Computed values

We ran r²SCAN on an O atom (bonded to 1 In and 2 Ga at 1.84 to 2.20 Å) in amorphous In-Ga oxide (In:Ga = 1:5) (defect-free, quenched sample 5) (remark: such values missed their lab check; a learned potential made the glass) and found that its ¹⁷O QCC (C_Q) is 6.30 MHz and its η_Q is 0.47.

We ran PBEsol ΔSCF on r2SCAN+rVV10 geometries on a Si atom (in C2H6ClSi; bonded to 2 C and Cl, and to Si of the surface) of reacted SiMe2Cl2 (split into C2H6ClSi (on Si and Ti) and Cl (on Ti)) on clean C54-TiSi2(001) (adsorbate coverage of 0.64 per nm²) (remark: not checked against measurements; the thin slab distorts; the surface is metastable, as it has a lower form; other products may be lower) and found that its core-level Si 2p3/2 binding-energy shift (relative to Si bonded to 2 C and 2 Cl in gaseous SiMe2Cl2, after adding the adsorbate-free surface's work function) is -3.26 eV.

When Si on C's site near the interface of nitrided SiO2 on the polar faces of 4H-SiC (3.1 Å into the 4H-SiC from interface 2, the C face, (000-1), of 4H-SiC against nitrided SiO2, at a site bonded to 4 Si) is calculated with HSE (remark: one site in one model; a metastable level; this method missed its lab check), the vertical (-1 → -2) level relative to the valence band maximum of 4H-SiC is 2.89 eV, the E(q = -2, geometry of q = -1) − E(q = -2, relaxed geometry) is 0.45 eV, the vertical (-2 → -1) level relative to the valence band maximum of 4H-SiC is 2.05 eV, the E(q = -1, geometry of q = -2) − E(q = -1, relaxed geometry) is 0.39 eV and the mass-weighted displacement ΔQ between charge states -1 and -2 is 1.4 amu^½ Å.

When interstitial H near the interface of SiO2 on Si(111) (9.0 Å into the Si from interface 2, bonded to 2 Si at charge +1, bonded to 1 Si at charge -1) is calculated with r²SCAN (remark: one site in one model; the same calculation in HSE06 missed its lab check), the effective electron correlation energy, U_eff, of the defect in charge state 0 is -0.04 eV.

When a Ga atom (neighbours O at 1.77, 1.78 and 1.80 Å; nearest metal Zn at 3.19 Å; 2.34 Å from the defect) at an O vacancy (charge +1; the missing O was bonded to 3 Ga and 1 Zn; nearest metals Ga at 1.7 Å, Ga at 1.9 Å, Ga at 2.3 Å, Zn at 2.4 Å and Ga at 3.1 Å) in amorphous Ga-Zn oxide (Ga:Zn = 1:2) is calculated with HSE06 on r2SCAN geometries (remark: a learned potential made the glass; this form is never the stable one in HSE06), the s-projected atomic spin population (PAW sphere) is -0.001 electrons, the p-orbital spin population in the atom's PAW sphere is 0.000 electrons and the d component of the site-projected spin magnetisation (PAW sphere) is 0.003 electrons.

When the reaction CH3* + H* → CH2* + H2(g) (elimination from an adsorbed fragment; the group's H leaves with the other site's H) at the two atoms of one dimer (Si-CH3 and Si-H) on otherwise H-saturated 3C-SiC(001)-2×1 slab (surface supercell of 1.52 nm²) is calculated with ωB97M-V//r2SCAN+rVV10 (remark: not checked against measurements; a spin crossing wasn't calculated), the forward activation energy is 4.05 eV and the reverse barrier from the adsorbed products is 0.33 eV.

We ran HSE06 on r2SCAN geometries on an H atom (neighbours Zn at 1.74 Å (which has 3 O), In at 1.93 Å (5 O); nearest O at 2.46 and 2.49 Å) at an O vacancy holding one H (charge 0; as H on metal; the missing O was bonded to 2 In and 1 Zn; nearest metals In at 1.9 Å, Zn at 2.0 Å, In at 2.5 Å, Ga at 3.3 Å and In at 3.5 Å) in amorphous indium gallium zinc oxide with an atomic ratio of In:Ga:Zn = 3:1:1 (remark: not checked against measurements; a learned potential made the glass; it may ionize in a larger cell; this form is never the stable one in HSE06) and found that its A_iso(¹H) is 62.2 MHz, its principal ¹H hyperfine coupling constant of least magnitude is 58.9 MHz, its ¹H A-tensor principal value (middle by absolute value) is 59.4 MHz and its strongest principal hyperfine coupling to the hydrogen-1 nucleus is 68.2 MHz.

When Y incorporated on the Hf sublattice complexed with the H interstitial (Y(Hf)–H(i)) in monoclinic hafnium(IV) oxide (space group P21/c, no. 14) (charge +1, spin 1/2, about C1 symmetry, nucleus: H with 1 O at 0.98 Å and 1 Hf at 2.35 Å, part of the defect, 2.82 Å from the atom with the most spin) is calculated with DD-PBE0 on HSE06 geometries, the isotropic component of the ¹H hyperfine tensor is -0.53 MHz, the ¹H dipolar hyperfine coupling T (A∥ = a_iso + 2T) is 2.79 MHz and the site spin magnetisation (Voronoi-cell integration) is -0.001 electrons.

We ran r²SCAN on an Al self-interstitial (Al(i)) in alpha-aluminum(III) oxide (total magnetic moment 1 μB for q = 0 and 0 μB for q = -1, metastable configuration at q = 0) (remark: such energies were too low in their lab check) and found that its vertical excitation energy from the defect level to the CBM, initial charge state -1 is 2.02 eV and its vertical emission energy for radiative capture of a hole by the defect in charge state -1 is 5.13 eV.

We ran transition-state theory on r2SCAN+rVV10 on the reaction CCTBA → CO* + C11H10Co2O5* (dissociative adsorption) on bare Co(0001) surface (surface supercell of 0.84 nm²) (remark: this method missed its lab check on barriers; crowded by its periodic images) and found that its log10 of the surface reaction rate constant in s⁻¹, starting from the adsorbed state, at 100 °C is 7.0, its log10 of the surface reaction rate constant in s⁻¹, starting from the adsorbed state, at 200 °C is 8.3, its log10 of the surface reaction rate constant in s⁻¹, starting from the adsorbed state, at 300 °C is 9.1 and its log10 of the surface reaction rate constant in s⁻¹, starting from the adsorbed state, at 400 °C is 9.7.

We ran r²SCAN on Be incorporated on the In sublattice complexed with a P-on-In antisite (BeIn–PIn) in zinc-blende indium monophosphide (space group F-43m, no. 216) (charge 0, Cs symmetry, local vibrational mode: the 13th highest of 13 found about its light atoms, mainly a stretch of P-P, in a phonon gap) (remark: further local modes may be missing) and found that its fractional contribution of the defect's phosphorus atom to the kinetic energy of the mode is 0.29, its fractional contribution to the mode kinetic energy from one P neighbor 2.71 Å from the defect's P is 0.22, its fractional contribution to the mode kinetic energy from one P neighbor 2.31 Å from the defect's P is 0.10, its fraction of the mode's kinetic energy on a nearby In atom (larger contribution of 2 such atoms) is 0.06, its fraction of the mode's kinetic energy on one P atom 2.28 Å from the defect P (larger fraction of 2 such atoms) is 0.05 and its E_kin(atom)/E_kin(mode) for P at 2.28 Å from the defect P (smaller ratio of 2 such atoms) is 0.03.

We ran HSE on an O atom (bonded to 1 H at 0.96 Å, 1 Si at 1.80 Å and 1 Zr at 2.25 Å; bonded to the added H; 0.8 Å into the amorphous SiO2 from the interface) at interstitial H (charge +1; 1.0 Å into the amorphous SiO2 from the interface) in a stack of o-Hf0.5Zr0.5O2(100)/a-SiO2 heterostructure (remark: one small model of the interface; the alloy is an ordered stand-in) and found that its IAO-derived net atomic charge q(O) in the ground state is -0.79 e.

When W on Hf's site next to interstitial H in HfZrO4 (space group Pc) (net spin 1 μB at charge 0 and 2 μB at charge -1, in a metastable form at charge 0) is calculated with HSE06 + one-dimensional multiphonon theory (remark: such values missed their lab check badly, and real capture can be far faster), the electron capture cross section by direct multiphonon emission at 300 K for the defect in charge state 0 is 1.1e-15 cm², the electron capture cross section by direct multiphonon emission at 150 K for the defect in charge state 0 is 1.1e-15 cm², the electron capture cross section by direct multiphonon emission at 450 K for the defect in charge state 0 is 1.3e-15 cm², the direct multiphonon electron capture coefficient at 300 K for the defect in charge state 0 is 9.8e-09 cm³/s and the local Arrhenius activation energy of the electron-capture cross-section σ_n at about 300 K, trap charge 0 before capture is 0.01 eV.

We ran DD-PBE0 on HSE06 geometries on Al incorporated on the Zr sublattice complexed with the H interstitial (Al(Zr)–H(i)) in baddeleyite (zirconium(IV) oxide) (charge -1, spin 1/2, about C1 symmetry, nucleus: Zr with 7 O at 2.05 to 2.30 Å, 5.79 Å from the atom with the most spin) (remark: hardly checked against measurements for such a metal; this charge is never the stable one; much of the isotropic part may be the PAW potential's error; the isotropic part is numerically unsure by about 3 MHz; the orbital term is left out, and may be large; the isotropic part lacks core polarization) and found that its isotropic ⁹¹Zr HFCC is -6.58 MHz.

When the second transition state in the aqueous oxidation of the Ga-P bond of Ga(OH)2(H2O)-PH2 (a cluster model of GaP) by H2O2 (3 further explicit waters, etchant at 1 mol/L, multistep oxidation; at this point: H transfer) is calculated with ωB97M-V/SMD//B3LYP-D4, the WBI(Ga–P_leaving) is 0.77, the intrinsic atomic orbital partial charge on the central gallium atom is 1.15 e and the partial charge on the leaving phosphorus from intrinsic atomic orbital analysis is 0.03 e.

We ran optB88-vdW//rev-vdW-DF2 on the reaction Al(C2H5)2(acac)* → Al(C2H5)(acac)* + C2H5* on Al/Ru-terminated RuAl(110) (acac: acetylacetonate) (remark: this method puts whole depositions too far uphill) and found that its energy of reaction with all species adsorbed separately is -0.15 eV.

We ran rev-vdW-DF2 on CH2NH2/Ti5Si3(0001) with mixed Si/Ti termination (remark: the program warned about an electronic state) and found that its net QTAIM charge on the adsorbate is -0.59 e, its change in work function due to adsorption of one adsorbate per 1.44 nm² is -0.57 eV and its maximum harmonic vibrational wavenumber of the adsorbate is 3452 cm^-1.

We ran harmonic transition-state theory on rev-vdW-DF2 on Al(C2H5)I2(ads) → Al(C2H5)I(ads) + I(ads) on Al/Cu-terminated θ-CuAl2(101) (remark: this method missed its lab check on barriers) and found that its lg(k_fwd/s⁻¹) at 200 °C is 12.3, its lg(k_fwd/s⁻¹) at 300 °C is 12.3, its lg(k_fwd/s⁻¹) at 400 °C is 12.3, its log10 of the reverse rate coefficient in s⁻¹ per surface site at 300 °C, for unit coverages of the reacting species is 11.7 and its log10 of the reaction probability per incident gas molecule at 300 °C is 0.0.

We ran GGA-PBEsol on diffusion of Ni within the plane of the Σ3 (112)/[1-10] symmetric tilt GB of FCC Al (remark: the same calculation in r2SCAN missed its lab check) and found that its E_seg relative to the most stable bulk Al site (negative = bound) is -0.64 eV.

When randomly distributed substitutional Ag on Co sites in cobalt disilicide (CoSi2) (space group Fm-3m, no. 225) (defect-to-lattice-site ratio 12.1:100, corresponding to 36% of the cobalt positions) is calculated with r2SCAN on PBEsol geometries, the Fermi-level DOS per atom is 0.25 states/(eV atom).

We ran HSE on fluorine incorporated in place of oxygen in an amorphous In-Zn-O network (In-to-Zn ratio of 1 to 3) (O site originally coordinated by two Zn at 1.92 and 2.15 Å and two In at 2.17 and 2.43 Å) (remark: a learned potential made the glass; not checked against measurements; one site in one model) and found that its Fermi level, counted upwards from the conduction band minimum, at which the ion takes two electrons and parts into a neutral O vacancy and a distant ion (charge +1) is 0.83 eV.

When the etch step (*N)SiF3 + HF(g) → *NH + SiF4(g) (HF breaking the last Si-N back bond; once the site has reacted with 2 HF; the site also has a dative bond to *NH2) on β-Si3N4(10-10) (NH2: 4.5 nm⁻², NH: 4.5 nm⁻²) (in-plane cell area of 1.32 nm²) is calculated with r2SCAN+rVV10 (remark: charges from the smooth valence density), the QTAIM charge of the reacting Si atom in the transition state is 3.24 e, the QTAIM charge of the reacting F atom in the transition state is -0.82 e and the QTAIM charge of the reacting H atom in the transition state is 0.71 e.

We ran BEEF-vdW on rev-vdW-DF2 geometries on an ordered monolayer of the thiol C6HF5S (R-SH → RS* + H*, R = pentafluorophenyl, H* on a surface anion) on pristine anatase TiO2(101) (Γ = 2.58 molecules nm⁻², 1/cell) (remark: not checked against measurements) and found that its reaction energy per molecule relative to the uncoated surface and gas-phase molecules (negative = favorable) is -0.68 eV.

When polar orthorhombic (Pca21) HfO2 with N on 3.12% of the anion sites and compensating vacancies on 1.56% of the O sites (clamped to the polar phase's (111) plane at -2% biaxial strain, in its own lowest orientation, Hf32O61N2 cell) is calculated with GGA-PBEsol (remark: not checked against measurements), the shortest pseudocubic lattice parameter is 4.995 Å, the middle pseudocubic lattice parameter is 5.021 Å and the maximum pseudocubic lattice parameter is 5.188 Å.